With HSE, we obtain for Lu_Hf–Lu_Hf in monoclinic HfO₂ in P2₁/c (total magnetization (μB): 1 for q = -1, 0 for q = -2, metastable minimum for q = -2) (remark: one charge is never the lowest (negative U); the pair isn't bound at some charges; the host also self-traps holes; from an extrapolated curve; such barriers missed their lab check, and real ones can be far lower) a classical capture barrier from the configuration-coordinate curves (hole capture at charge -2) of 0.00 eV and a Marcus capture barrier (hole capture at charge -2) of 0.01 eV.
Calculations on a bilayer of α-In2Se3-type In2Te3 (fourfold side down) in AbBcA BaAcB stacking (sites lettered from the bottom, anions in capitals) with DFT-LDA (remark: not checked against measurements; rough, as the gap is nearly or fully closed; a layer's own planes slip at some shifts, so it may keep its form only by symmetry) yield a calculated band gap of 0.05 eV.
Calculations on S_N–Ti_Al in wurtzite AlN in P6₃mc (charge +1, spin 1/2, about Cs symmetry, nucleus: Al with 4 N at 1.85 to 1.94 Å, 2.72 Å from the atom with the most spin) with HSE (remark: the isotropic part lacks core polarization) yield an isotropic ²⁷Al hyperfine coupling a of -2.06 MHz and an axial ²⁷Al hyperfine coupling b (A∥ = a + 2b) of 0.86 MHz.
Calculations on an O atom (bonded to 3 In and 1 Zn; 3.03 Å from the defect) at an O vacancy (charge +2; the missing O was bonded to 3 In and 1 Zn; nearest metals Zn at 1.3 Å, In at 2.3 Å, In at 2.4 Å, In at 2.9 Å and Zn at 3.2 Å) in a-InZnO (In:Zn = 5:1) with HSE06 on r2SCAN geometries (remark: such values missed their lab check; a learned potential made the glass; includes a lasting rearrangement of the glass) yield a quadrupole coupling C_Q of ¹⁷O of -1.54 MHz.
Calculations on the As primary knock-on atom (PKA) in AlAs in F-43m (144-atom simulation box at 0 K, one trajectory at recoil energy 29.7 eV, 4 bonded Al neighbours, knock-on along [-0.2 -1 -0.57] at 29° to the direction towards one of them, Al atom 2.1 Å forward along the recoil axis and 1.2 Å off it) with r²SCAN (remark: not checked against measurements) yield an energy stored in the relaxed damage of 11.26 eV.
With optB88-vdW//rev-vdW-DF2, we obtain for the reaction CH3* → CH2* + H* on Si-terminated IrSi(011) (axes b < a < c) precovered with 8.9 CH3 per nm² (slab area 1.57 × 10⁻¹⁴ cm² per cell) (remark: the same calculation in rev-vdW-DF2 missed its lab check on clean surfaces' barriers; the layer has a lower arrangement that the search missed) an activation barrier from the adsorbed reactant of 0.56 eV, a reverse activation barrier from the separately adsorbed products of 1.01 eV and an energy of the transition state less that on the clean surface, both relative to the gas of 0.67 eV.
With rev-vdW-DF2, we obtain for splitting of chemisorbed CH₃CHCH₃ into adsorbed CH₃CCH₃ and a hydrogen adatom on Al-terminated NiAl(100) (remark: this method missed its lab check) an activation barrier from the adsorbed reactant of 1.21 eV.
With GGA-PBEsol, we obtain for the band of the Si-O stretch of OH bonded to Si (mixed with the motion of the slab's own bonds; the lower in wavenumber of 2 such; one mode per cell) at the reacting site before the step Hf-O-H* + SiMe3(NMe2) → Hf-O-SiMe3* + HNMe2 (earlier: HfCl4 binds at O-H and loses Cl as HCl, then H2O replaces the grafted group's Cl with OH, releasing HCl (three times)) on α-cristobalite SiO₂(101) slab bearing 4.9 single silanols (≡Si-OH) per square nanometer of surface (computational cell 1.6 nm² in area) (remark: not checked against measurements) an infrared intensity (per cell, field normal to the surface) of 48 km/mol.
With r2SCAN+rVV10//rev-vdW-DF2, we obtain for the splitting of adsorbed Ru(chd)(CO)₃ into adsorbed Ru(CO)₃ plus adsorbed chd on ruthenium (10-15) (chd: 1,3-cyclohexadiene) (remark: the same calculation in rev-vdW-DF2 missed its lab check; the barrier may be far too high, as the path may not begin at the reactant's lowest pose; it probably has a faster way to split; DFT didn't follow the whole path) an activation barrier from the adsorbed reactant of 1.11 eV.
With HSE, we obtain for Na-Al co-doped wurtzite ZnO with 25% Na and 25% Al on the cation sites (fully relaxed, single Zn₂₄Na₁₂Al₁₂O₄₈ SQS, single domain) (remark: not checked against measurements) a piezoelectric constant e33 of 1.37 C/m², a piezoelectric constant e31 of -0.17 C/m², a piezoelectric constant e15 of -0.22 C/m² and a piezoelectric constant e31,f of a clamped film of -0.77 C/m².
Calculations on a Zn atom (bonded to 4 O; 3.04 Å from the defect) at interstitial H (charge -1; as a hydroxyl; nearest metals Zn at 2.3 Å, Zn at 2.5 Å, Zn at 2.5 Å, Zn at 2.5 Å and In at 2.8 Å) in a-InZnO (In:Zn = 1:5) with r²SCAN (remark: not checked against measurements; a learned potential made the glass; it may ionize in a larger cell; metals trap two of the electrons, and in HSE06 such forms are almost never as stable as charge +1; includes a lasting rearrangement of the glass; without the cell's charged background, about 0.2 eV higher per unit of positive charge; with the core hole its sign may differ) yield an initial-state Zn 1s binding-energy shift (relative to its element's mean in the defect-free film) of -0.24 eV and an initial-state Zn 1s binding-energy shift (relative to the same atom without the defect) of -0.16 eV.
With LAK with a full core hole on r2SCAN geometries, we obtain for an O atom (neighbours In at 2.15 Å (which has 6 O), In at 2.15 Å (5 O), Zn at 2.19 Å (4 O), In at 2.20 Å (5 O)) in a-InZnO (In:Zn = 1:1) (pristine structure from quench run 6, 1 eV line broadening, absolute energy scale set by the measured peak of ZnO) (remark: not checked against measurements; a learned potential made the glass) a peak cross-section of the O K-edge absorption (1st of 2 peaks) of 0.68 Mb and a peak cross-section of the O K-edge absorption (2nd of 2 peaks) of 0.83 Mb.
With r2SCAN with semicore states, we obtain for an O atom (bonded to 3 Ga at 1.84 to 1.95 Å) in a-InGaO (In:Ga = 1:5) (defect-free quenched configuration #8) (remark: such values missed their lab check; a learned potential made the glass) a quadrupole coupling C_Q of ¹⁷O of 5.71 MHz.
Calculations on a Ga atom (bonded to 5 O; 3.38 Å from the defect) at interstitial H (charge -1; as a hydroxyl; nearest metals Ga at 2.4 Å, Ga at 2.4 Å, Ga at 2.5 Å, Ga at 2.7 Å and In at 2.9 Å) in a-InGaO (In:Ga = 1:2) with LAK on r2SCAN geometries (remark: such values missed their lab check; a learned potential made the glass; metals trap two of the electrons, and in HSE06 such forms are almost never as stable as charge +1; includes a lasting rearrangement of the glass) yield a quadrupole coupling C_Q of ⁷¹Ga of -19.3 MHz.
Calculations on a single interstitial Co atom in a-TeO₂ (charge state q = +3, lowest-energy site per supercell, averaged over supercells) with r²SCAN (remark: this method missed its lab check; a learned potential made the glass) yield a distance from Co to its nearest atom of 1.81 Å.
Calculations on the V_N–Cl complex in TiAlN₂ in I4₁/amd (Cl adjacent to 3 Al, 3 Ti, 2 N (vacancy creation included, Cl from HCl → H₂ release, removed N to the pure element)) with RPBE on rescaled r2SCAN geometries (remark: not checked against measurements) yield a solution energy (without zero-point energy) of 5.60 eV and a solution energy (with zero-point energy from r2SCAN) of 5.62 eV.
Calculations on one Pd adatom on a θ-TaN(0001) slab whose next N layer is wholly NH with transition-state theory on r2SCAN+rVV10 with rev-vdW-DF2's prefactor (remark: this method missed its lab check on barriers; the program warned about an electronic state; the slab's magnetism may be an artefact; an idealized termination; only a scale, as the barrier is under 3 kT) yield a rate per path of hopping in the easiest direction (400 °C) of 7.8e+10 s⁻¹.
With r2SCAN on HSE06 geometries, we obtain for Os_Ga in hexagonal GaN (charge 0, spin 1/2, about Cs symmetry, nucleus: Ga with 4 N at 1.93 to 1.95 Å, 3.13 Å from the atom with the most spin, mean of 2 alike) (remark: the sign means little, as η is near 1) a quadrupole coupling eQVzz/h of ⁶⁹Ga of -6.15 MHz.
With GGA-PBEsol, we obtain for the band of the Mo-O stretch of O bonded to Mo (one mode per cell) at the reacting site after the step MoO2Cl2 → MoO2Cl* + Cl* on bare Ge(100), with buckled dimers (p(2×2)) (1.3 nm² cell) (remark: the product may have lower forms) a mean length of the stretching bonds of 1.686 Å.
Calculations on HF₂⁻-induced splitting of InCl₂(H₂O)-NHIn(OH)₂(H₂O) (InN model cluster) at its In–N bond under aqueous conditions (3 additional explicit waters, etchant concentration 1 mol L⁻¹, via initial coordination of the entering ligand to the metal, not the lowest route located) with LC-ωPBE-D3(BJ)/SMD//B3LYP-D4 (remark: this method missed its lab check; the metal has fewer neighbors than in many solids, so may react far more easily than its film; the metal may hold too few waters; ωB97M-V's barriers on metals are below measured ones; forms with a further bridge, which can be much lower, were left out) yield a Gibbs energy barrier at 25 °C (largest rise from the reactants or any minimum reached first) of 74.2 kJ/mol.
With DD-PBE0 on HSE06 geometries, we obtain for Ag_In in bixbyite In₂O₃ (charge +1, spin 1/2, on the In site with 6 O at a mean 2.18 Å, about Ci symmetry) a net spin on all the Ag atoms of 0.29 electrons, a net spin on all the In atoms of -0.01 electrons and a net spin on all the O atoms of 0.72 electrons.
With GGA-PBEsol, we obtain for a lone Pd adatom at a square-microfaceted A step on Os(0001) an energy at the step's foot relative to the terrace of -1.170 eV.
Calculations on the band of the O-H stretch of weakly hydrogen-bonded OH bonded to two Al (the 2nd highest in wavenumber of 3 such; 2 modes per cell) at the reacting site after the step Ru(dmbd)(CO)3 → Ru(dmbd)(CO)2* + CO (dmbd = 2,3-dimethylbutadiene) on hydroxylated α-Al₂O₃(0001) surface with 15.3 bridging OH groups per nm² (computational cell 1.4 nm² in area) with GGA-PBEsol (remark: not checked against measurements; the product may have lower forms) yield an infrared intensity (per cell, field normal to the surface) of 32 km/mol.
Calculations on Be_In–S_P in cubic InP in F-43m (charge 0, C3v symmetry, local vibrational mode: the 6th highest of 6, mostly of atoms other than the defect's Be, in a phonon gap) with r²SCAN (remark: its lab check passed, but had no case like this) yield a harmonic wavenumber of 191 cm-1 and a harmonic wavenumber (³⁴S in place of ³²S at an S 2.41 Å from the defect's Be) of 186 cm-1.
Calculations on an unsupported (001) nanosheet comprising 6 cationic layers of orthorhombic Pca21-ZrO₂ (polar c axis, 1 × 2 in-plane cell, 2 OH⁻/H⁺ pairs (OH⁻ added to the positive face, H⁺ to the negative face), Ge_Zr doping at 1 per 53 Å² cell, dopants in the middle layers) with r2SCAN+rVV10 (remark: not checked against measurements) yield a mean change on doping in the bond vectors of cation layer 1 (counted from the polarization's positive face) of 0.04 Å, a mean change on doping in the bond vectors of cation layer 2 (counted from the polarization's positive face) of 0.06 Å, a mean change on doping in the bond vectors of cation layer 3 (counted from the polarization's positive face) of 0.21 Å, a mean change on doping in the bond vectors of cation layer 4 (counted from the polarization's positive face) of 0.27 Å, a mean change on doping in the bond vectors of cation layer 5 (counted from the polarization's positive face) of 0.12 Å and a mean change on doping in the bond vectors of cation layer 6 (counted from the polarization's positive face) of 0.08 Å.
Calculations on rock salt Al0.75Sc0.25N with As on 4.17% of the anion sites (σ = 0, single SQS configuration, Al₃₆Sc₁₂N₄₆As₂) with r2SCAN+rVV10 yield a volume per cation site of 18.97 Å³.
Calculations on the product complex for the gas-phase ligand-exchange reaction Mo(CH₃)F₅ + Al(CH₃)₃ → Mo(CH₃)₂F₄ + Al(CH₃)₂F (spin multiplicity 1) with ωB97X-D3(BJ) yield an entropy at 298 K and 1 bar relative to the separated reactants of -198.0 J/(mol K), a F-Al distance (additional bond between the two reactants) of 1.81 Å, a F-Al Mayer bond order (additional bond between the two reactants) of 0.55 and a total Hirshfeld charge on the first reactant's atoms of -0.07 e.
With transition-state theory with Eckart tunneling on r2SCAN-D4//ωB97X-D3(BJ), we obtain for the gas-phase proton-transfer reaction Al(CH₃)₃ + PH₃ → Al(CH₃)₂(PH₂) + CH₄ (remark: the same calculation in ωB97M-V missed its lab check on rates) a log10 of the rate constant in cm³ molecule⁻¹ s⁻¹ (100 °C, high-pressure limit) of -21.5, a log10 of the rate constant in cm³ molecule⁻¹ s⁻¹ (200 °C, high-pressure limit) of -19.8, a log10 of the rate constant in cm³ molecule⁻¹ s⁻¹ (300 °C, high-pressure limit) of -18.6 and a log10 of the rate constant in cm³ molecule⁻¹ s⁻¹ (400 °C, high-pressure limit) of -17.7.
Calculations on Mg/W co-substituted ZrO₂ (monoclinic, P21/c) with cation fractions of 3.12% and 3.12%, respectively (σ = 0, single SQS configuration, Zr₃₀MgWO₆₄) with HSE06 on r2SCAN+rVV10 geometries (remark: not checked against measurements) yield a calculated band gap (counting any defect levels) of 3.81 eV.
With HSE06 on r2SCAN geometries, we obtain for an O atom (bonded to 3 Ga; 2.95 Å from the defect) at an O vacancy with one H 2.6 Å away (charge -1; as H on metal; the missing O was bonded to 1 In and 2 Ga; the metals nearest to the vacant site are Ga at 1.4 Å, In at 1.9 Å, Ga at 2.1 Å, Zn at 3.1 Å and Ga at 3.4 Å) in amorphous 1:4:1 indium-gallium-zinc oxide (remark: such values missed their lab check; a learned potential made the glass; metals trap two of the electrons, and in HSE06 such forms are almost never as stable as charge +1) a quadrupole coupling C_Q of ¹⁷O of 6.31 MHz.
Calculations on H₂_ad on the Al₃Sc(111) facet terminated by both Al and Sc and already bearing Cl adatoms at an areal density of 8.6 nm⁻² (slab area 1.16 × 10⁻¹⁴ cm² per cell) with rev-vdW-DF2 (remark: this method missed its lab check on clean surfaces) yield an adsorption energy (negative if bound) of -0.06 eV.
Calculations on the reaction Ni(CH2CHCH2)(Cp)* → Ni(CH2CHCH)(Cp)* + H* on Si-terminated NiSi2(111) precovered with 5.2 CH2CHCH2 per nm² (1.15 nm² cell) with rev-vdW-DF2 (remark: this method missed its lab check on clean surfaces' barriers; the layer has a lower arrangement that the search missed; the surface itself rearranges; counts from the reactant's rearranged layer; the top may be too high, as its layer is in a higher form than the reactant's; the search may have missed a lower arrangement of the layer) yield an energy of the transition state relative to the gas-phase reactant of 1.39 eV.